First-principles data

1. triclinic Ba3(BO3)Br3 in P-1: r2SCAN+rVV10 shifted to the HSE06 gap direct absorption edge (α = 1 μm⁻¹) 6.00 eV, calculated optical absorption onset relative to E_g 0.50 eV, direct absorption edge (α = 10 μm⁻¹) 6.49 eV, α_dir(589 nm) 0.00 per μm, limiting efficiency of a 0.5-micrometre-thick solar cell based on the direct absorption spectrum 0.0 %
2. tetragonal Sr5Pd2Au in I4/mcm: r²SCAN Sr 4d PDOS at E_F (states/eV/Sr atom) 0.66, Pd 4d PDOS at E_F (states/eV/Pd atom) 0.11, Au 5d PDOS at E_F (states/eV/Au atom) 0.043
3. tetragonal HoFe2Si2 in I4/mmm: r²SCAN Curie temperature excluding 4f moments 964 K, mean-field transition temperature T_MF without 4f moments 1620 K, Curie–Weiss temperature excluding 4f moments 1620 K, width of the magnon spectrum 728 meV
4. monoclinic MnSbTe4 in C2/m: r2SCAN+rVV10 unsigned quadrupole coupling constant (QCC) of Sb 50.1 MHz, highest nuclear quadrupole resonance frequency of antimony 14.0 MHz
5. K2Cu(CO3)2 in Fdd2: r2SCAN+U unsigned quadrupole coupling constant (QCC) of Cu 49.6 MHz, highest nuclear quadrupole resonance frequency of copper 25.2 MHz, EFG tensor eigenvalue V_zz for C 2.98 ×10²¹ V/m², carbon electric field gradient (EFG) asymmetry parameter 0.34
6. tetragonal NbPd5As in P4/mmm: r²SCAN EFG tensor eigenvalue V_zz for Nb 3.34 ×10²¹ V/m², niobium electric field gradient (EFG) asymmetry parameter 0.00, unsigned quadrupole coupling constant (QCC) of Nb 25.8 MHz, highest nuclear quadrupole resonance frequency of niobium 4.30 MHz, EFG tensor eigenvalue V_zz for As 6.45 ×10²¹ V/m², arsenic electric field gradient (EFG) asymmetry parameter 0.00
7. monoclinic ScAu8Al2 in C2/m: r²SCAN ρλ along the worst axis 25.1 ×10⁻¹⁶ Ω m²
8. monoclinic BiMgVO5 in P21/c: r²SCAN mean Bader charge on bismuth atoms 1.98 e, mean Bader charge on magnesium atoms 1.77 e, mean Bader charge on vanadium atoms 2.26 e, mean Bader charge on oxygen atoms -1.20 e
9. monoclinic IrSe2 in C2/m: r²SCAN Im ε_inter at ħω = 0.5 eV 20, Im ε_inter at ħω = 0.75 eV 16, Im ε_inter at ħω = 1 eV 12, Im ε_inter at ħω = 1.25 eV 14, Im ε_inter at ħω = 1.5 eV 15, Im ε_inter at ħω = 2 eV 12
10. tetragonal Ba2MgZnSb4 in I-4m2: r2SCAN+rVV10 Ba 5p orbital occupancy per atom 6.0, normalized first moment of the occupied Ba 5p projected density of states about E_F -13.67 eV, Zn 3d orbital occupancy per atom 10, normalized first moment of the occupied Zn 3d projected density of states about E_F -7.67 eV, Sb 5s orbital occupancy per atom 1.8, normalized first moment of the occupied Sb 5s projected density of states about E_F -9.04 eV
11. monoclinic AgInSeS in Cc: r2SCAN+rVV10 EFG tensor eigenvalue V_zz for Ag 5.30 ×10²¹ V/m², silver electric field gradient (EFG) asymmetry parameter 0.44, EFG tensor eigenvalue V_zz for In -0.59 ×10²¹ V/m², indium electric field gradient (EFG) asymmetry parameter 0.53, unsigned quadrupole coupling constant (QCC) of In 11.0 MHz, highest nuclear quadrupole resonance frequency of indium 1.80 MHz
12. KTiVBr6 in C2/c: r2SCAN+U+rVV10 minimum Ti–Br interatomic distance 2.59 Å, minimum V–Br interatomic distance 2.63 Å, minimum K–Br interatomic distance 3.20 Å